Computed values

With r2SCAN, we obtain for VMo2Ge (space group P42/mmc) an average net Bader charge per V atom of 0.71 e, an average net Bader charge per Mo atom of 0.06 e and an average net Bader charge per Ge atom of -0.82 e. Calculations on Cu6AmO8Cl (space group Fm-3m) with r2SCAN+U yield an average net Bader charge per Cu atom of 1.19 e, an average net Bader charge per Am atom of 2.41 e, an average net Bader charge per Cl atom of -0.78 e and an average net Bader charge per O atom of -1.10 e. With r2SCAN, we obtain for WPd7Pt4 (space group P-1) an average net Bader charge per W atom of 1.33 e, an average net Bader charge per Pd atom of -0.03 e and an average net Bader charge per Pt atom of -0.28 e. With r2SCAN, we obtain for YMg2Zn (space group F-43m) an average net Bader charge per Y atom of 1.18 e, an average net Bader charge per Mg atom of 0.53 e and an average net Bader charge per Zn atom of -2.24 e. With r2SCAN+rVV10, we obtain for ZrNb6Cl18 (space group R-3) an average net Bader charge per Zr atom of 2.45 e, an average net Bader charge per Nb atom of 1.39 e and an average net Bader charge per Cl atom of -0.60 e. With r2SCAN, we obtain for ScTaIr2Sb2 (space group Pmn21) an average net Bader charge per Sc atom of 1.61 e, an average net Bader charge per Ta atom of 1.55 e, an average net Bader charge per Ir atom of -1.65 e and an average net Bader charge per Sb atom of 0.07 e. Calculations on CsUTaO6 (space group Imma) with r2SCAN yield an average net Bader charge per Cs atom of 0.92 e, an average net Bader charge per U atom of 3.05 e, an average net Bader charge per Ta atom of 3.07 e and an average net Bader charge per O atom of -1.17 e. With r2SCAN, we obtain for Sc2MnB6 (space group Pbam) an average net Bader charge per Sc atom of 1.63 e, an average net Bader charge per Mn atom of 0.63 e and an average net Bader charge per B atom of -0.65 e.